| Formula | Case | Method | Remark | Thermodynamic threshold (T = 0 K) [eV] |
|---|---|---|---|---|
| the gas-phase dissociative ionization e⁻ + HfO(OH) → HfO⁺ + OH + 2 e⁻ | - | ωB97M-V//ωB97X-D3(BJ) | not checked against measurements | 12.58 |
| gas-phase dissociative ionization e⁻ + LaEtCl2 → LaEtCl⁺ + Cl + 2 e⁻ | - | r²SCAN-D4//ωB97X-D3(BJ) | not checked against measurements | 10.59 |
| gas-phase dissociative ionization e⁻ + 4-MeC6H4NH2 → C7H8N⁺ (SMILES Cc1ccc([NH])cc1) + H + 2 e⁻ | parent molecule: 4-methylaniline | CCSD(T)//ωB97X-D3(BJ) | - | 11.40 |
| gas-phase dissociative ionization e⁻ + Mo(NtBu)H2 → MoH2⁺ (rearranged) + NtBu + 2 e⁻ | - | B2GP-PLYP-D3(BJ)//ωB97X-D3(BJ) | not checked against measurements | 11.76 |
| gas-phase ion-pair formation e⁻ + Hf(MeCp)Me → HfMe⁺ + MeCp⁻ + e⁻ | - | ωB97M-V//ωB97X-D3(BJ) | not checked against measurements; spin-contaminated | 9.07 |
| dipolar dissociation (DD) channel e⁻ + SiClI₂ → Cl⁻ + [SiI₂]⁺ + e⁻ (gas phase) | - | B2GP-PLYP-D3(BJ)//ωB97X-D3(BJ) | not checked against measurements | 8.03 |
| dipolar dissociation (DD) channel e⁻ + RhOI → I⁻ + [RhO]⁺ + e⁻ (gas phase) | - | r²SCAN-D4//ωB97X-D3(BJ) | not checked against measurements | 8.35 |
| dipolar dissociation (DD) channel e⁻ + SeF₅ → F⁻ + [SeF₄]⁺ + e⁻ (gas phase) | - | B2GP-PLYP-D3(BJ)//ωB97X-D3(BJ) | not checked against measurements | 10.27 |
| gas-phase ion-pair formation e⁻ + 4-MeC6H4NH2 → C7H7⁺ (SMILES Cc1cc[c]cc1) + NH2⁻ + e⁻ | parent molecule: 4-methylaniline | CCSD(T)//ωB97X-D3(BJ) | not checked against measurements | 11.78 |
| gas-phase dissociative ionization e⁻ + SnH2Me → SnHMe + H⁺ + 2 e⁻ | - | ωB97M-V//ωB97X-D3(BJ) | not checked against measurements | 15.46 |
| electron-attachment-induced fragmentation of vapor-phase SF₄Br into SF₄⁻ and neutral Br | - | r²SCAN-D4//ωB97X-D3(BJ) | not checked against measurements; a species has a lower, rearranged form; the neutral has a lower form | -2.14 |
| gas-phase ion-pair formation e⁻ + ReO3Me → ReO3⁻ + CH3⁺ + e⁻ | - | r²SCAN-D4//ωB97X-D3(BJ) | not checked against measurements | 10.31 |
| electron-attachment-induced fragmentation of vapor-phase BiF₄ into BiF₃⁻ and neutral F | - | B2GP-PLYP-D3(BJ)//ωB97X-D3(BJ) | not checked against measurements | -0.65 |
| electron-impact cracking of GeH₂(CO) gas to GeH(CO)⁺ + H + 2e⁻ | - | PBE0-D3(BJ)//ωB97X-D3(BJ) | not checked against measurements | 10.50 |
| the gas-phase dissociative electron attachment e⁻ + COS → CO + S⁻ | - | r²SCAN-D4//ωB97X-D3(BJ) | not checked against measurements | 1.52 |
| the gas-phase dissociative ionization e⁻ + SbOCl → SbCl⁺ + O + 2 e⁻ | - | B2GP-PLYP-D3(BJ)//ωB97X-D3(BJ) | not checked against measurements | 12.87 |
| dissociative electron attachment to gas-phase GeH(OH)₃ yielding H⁻ and Ge(OH)₃ | - | CCSD(T)//ωB97X-D3(BJ) | not checked against measurements | 2.88 |
| gas-phase dissociative ionization e⁻ + AlH2Me → AlHMe⁺ + H + 2 e⁻ | - | ωB97M-V//ωB97X-D3(BJ) | not checked against measurements | 10.12 |
| electron-attachment-induced fragmentation of vapor-phase NiHBr into NiH⁻ and neutral Br | - | r²SCAN-D4//ωB97X-D3(BJ) | not checked against measurements; a ground state's spin is unsure | 2.57 |
| the gas-phase dissociative ionization e⁻ + CH2=C=CH2 → CH2C≡CH + H⁺ + 2 e⁻ | parent molecule: allene | r²SCAN-D4//ωB97X-D3(BJ) | - | 17.28 |
| reaction C₅F₁₂(g) + e⁻ → CF₃CFCF₂CF₂CF₃⁺(g, rearranged) + F⁻(g) + e⁻ | parent molecule: perfluoropentane | ωB97M-V//ωB97X-D3(BJ) | not checked against measurements | 10.75 |
| gas-phase dissociative ionization e⁻ + Cu(OH)(Me-amd) → Cu(Me-amd) + OH⁺ + 2 e⁻ | Me-amd: N,N'-dimethylacetamidinato | r²SCAN-D4//ωB97X-D3(BJ) | not checked against measurements; the double hybrid and the other functionals disagree | 16.58 |
| gas-phase dissociative ionization e⁻ + SiH3(StBu) → SiH3⁺ + StBu + 2 e⁻ | - | r²SCAN-D4//ωB97X-D3(BJ) | not checked against measurements | 11.76 |
| gas-phase dissociative electron attachment e⁻ + Hf(OMe)4(PH3) → Hf(OMe)3(PH3)⁻ (as loosely held pieces) + OCH3 | - | ωB97M-V//ωB97X-D3(BJ) | not checked against measurements | 4.69 |
| Mn(CO)₅⁺ formation from an isolated Mn₂(CO)₁₀ molecule (e⁻ + Mn₂(CO)₁₀ → Mn(CO)₅ + Mn(CO)₅⁺ + 2e⁻) | - | r²SCAN-D4//ωB97X-D3(BJ) | the double hybrid and the other functionals disagree | 9.56 |
| gas-phase ion-pair formation e⁻ + SnHEt2 → SnHEt⁻ + C2H5⁺ + e⁻ | - | r²SCAN-D4//ωB97X-D3(BJ) | not checked against measurements | 8.62 |
| gas-phase ion-pair formation e⁻ + SiMe2(OEt) → SiMe(OEt)⁺ + CH3⁻ + e⁻ | - | CCSD(T)//ωB97X-D3(BJ) | not checked against measurements | 9.99 |
| gas-phase dissociative electron attachment e⁻ + Ti(NH2)2(NMe2) → Ti(NH2)2 + NMe2⁻ | - | PBE0-D3(BJ)//ωB97X-D3(BJ) | not checked against measurements | 3.09 |
| gas-phase dissociative ionization e⁻ + La(vinyl)Cl2 → La(vinyl)Cl + Cl⁺ + 2 e⁻ | - | PBE0-D3(BJ)//ωB97X-D3(BJ) | not checked against measurements | 18.27 |
| electron-attachment-induced fragmentation of vapor-phase TiH₃ into TiH₂⁻ and neutral H | - | B2GP-PLYP-D3(BJ)//ωB97X-D3(BJ) | not checked against measurements; a ground state's spin is unsure | 1.96 |
| electron-impact cracking of HO₂ gas to OH⁺ + O + 2e⁻ | parent molecule: hydroperoxyl radical | CCSD(T)//ωB97X-D3(BJ) | not checked against measurements | 15.63 |
| electron-impact cracking of SiHI₂ gas to SiHI⁺ + I + 2e⁻ | - | r²SCAN-D4//ωB97X-D3(BJ) | not checked against measurements | 10.76 |